Calculated properties

PBE gives tetragonal SrTiO$_3$ (100) in I4/mcm (5.6 Å thin film) a mean distance to the nearest neighbour of 1.974 Å, a distance between the film's outermost nuclei of 4.701 Å and a shortest distance between two atoms of 1.779 Å.